Formula & Space group & Method & Remark & Enthalpy of formation [eV per atom] \\
\hline
Ag3 In2 Zr3 & Pmm2, orthorhombic & PBEsol & - & -0.08 \\
Se1 Te1 W1 & P6$_{3}$mc, hexagonal & LDA & doubtful: it includes the strain energy of another functional's geometry & -0.29 \\